1. intermetallic Sc₃Sn in Pm-3m, #221: HSE06 hybrid DFT D(E) averaged from about 0.2 eV below to about 0.2 eV above EF 1.700 states/eV per atom, Fermi velocity averaged over the Fermi surface 2.552 10⁵ m/s
2. intermetallic La₄RuZn₃ in Pmm2, #25: SevenNet-l3i5 (machine-learned potential) formation enthalpy -0.3 eV/atom
3. LiY2Cu2 in P4/mbm: HSE06 hybrid DFT (remark: doubtful) D(E) averaged from about 0.2 eV below to about 0.2 eV above EF 0.732 states/eV per atom
4. Cd₃Zn₄S₃Se₄ in R3m, #160: r2SCAN meta-GGA mass density 6.167 g/cc, mean NN distance 2.652 Å, unit-cell edge length a 3.792 Å, lattice constant c 65.58 Å, average distance from the Zn site to its 6 nearest neighbors 2.645 Å